Simulation summary

F_O in low-density a-InGaZnO4 (5.24 g/cm³), at the oxygen site bound to gallium at 1.81 and 1.86 Å and to zinc at 2.00 Å before defect formation by DD-PBE0 (remark: a learned potential made the glass; not checked against measurements; one site in one model) → Fermi level, counted upwards from the conduction band minimum, at which the ion takes two electrons and parts into a neutral O vacancy and a distant ion (charge +1) -0.04 eV